Computed values

We ran PBEsol on a monoclinic Mo2W3Si10(100) slab (C2/m) (8.3 Å film) and found that its calculated electronic band gap is 0.0 eV. We ran GLLB-SC on the (100) surface of SiO2 (I41/amd) (3.5 Å film) and found that its calculated electronic band gap is 9.2 eV. When bulk SiO2 (phase not stated) is measured, the band gap is 9.0 eV (300 K).